Simulation summary

1. CuAu-ordered GaAlAs2 (space group P-4m2), +2% uniaxial strain along [001], other dimensions held: DFT (LDA) (remark: doubtful) static dielectric constant 14
2. Cs2TiF6 (space group P-3m1), (0001) biaxial strain, ε = +1.5%: DFT (PBEsol) static dielectric constant 9
3. GaAgO2 (space group P63/mmc), in the ScAgO2 lattice: DFT (r2SCAN) static dielectric constant 14
4. TaSbO5 (space group Pm): DFT (PBE) static dielectric constant 36
5. Zn2SSe (space group R3m): DFT (r2SCAN) static dielectric constant 9
6. 2H-ZnSe, ε_[0001] = -0.5%, uniaxial: DFT (PBEsol) static dielectric constant 10 [measured: unstrained ZnSe (F-43m): static permittivity = 9.1 (unclamped)]
7. fluorite-type SrF2, +1% (110) biaxial strain, out-of-plane dimension fixed: DFT (PBEsol) static dielectric constant 8 [measured: unstrained SrF2 (fluorite, Fm-3m): static permittivity = 6.5 (298 K)]
8. InGaO3 II, ε_[0001] = +1%, uniaxial: DFT (PBEsol) static dielectric constant 13
9. InGa2Al3N6 (space group P3m1), -2.4% (10-10) biaxial strain, out-of-plane dimension fixed: DFT (r2SCAN) static dielectric constant 9
10. rock-salt NaCl (space group Fm-3m): r²SCAN+D3(BJ)-ATM static dielectric constant 5 [measured: static permittivity = 5.85 (single crystal, static)]
11. LiAlH4 (space group P-43m): DFT (PBEsol) static dielectric constant 13
12. InBN2 (space group P3m1), in the GaBN2 lattice: DFT (PBEsol) static dielectric constant 14
13. BaCaF4 (space group R-3m): DFT (PBEsol) static dielectric constant 12
14. TiSi2O6 (space group C2), -1% biaxial strain in the (100) plane: DFT (r2SCAN) static dielectric constant 5
15. ScYN2 (space group P3m1), on the lattice of ScInN2: DFT (PBEsol) static dielectric constant 12
16. LiInO2 (space group I41/amd), (001) biaxial strain, ε = -3%: DFT (PBEsol) static dielectric constant 18
17. LaAgO2 (space group R-3m): DFT (PBEsol) static dielectric constant 12
18. InSc2AlN4 (space group P-4m2), (001) biaxial strain, ε = +1.5%: DFT (PBEsol) static dielectric constant 12
19. AlSb (space group F-43m): DFT (PBE) (remark: doubtful) static dielectric constant 13 [measured: static permittivity = 11 (300 K)]
20. hexagonal La2O3 (space group P-3m1), +3% biaxial strain in the (0001) plane, other dimensions held: DFT (PBEsol) static dielectric constant 40 [measured: unstrained La2O3 (P-3m1): static permittivity = 30 (approximate value)]
21. HfSnS4 (space group P-3m1), (0001) biaxial strain, ε = -1.2%: PBE+D3(BJ) static dielectric constant 22
22. GeSi3C4 (space group P3m1): DFT (PBEsol) static dielectric constant 11
23. ZrGeO4 (space group I-4m2), at 6 gigapascals: DFT (PBEsol) static dielectric constant 12
24. InPS4 (space group I-4), (100) biaxial strain, ε = -1.5%: DFT (r2SCAN) static dielectric constant 9